Computed values

| formula | space group | method | formation energy [eV/atom] |
|---|---|---|---|
| Zr₄In₂CO | P3̄m1 | r2SCAN meta-GGA | -1.17 |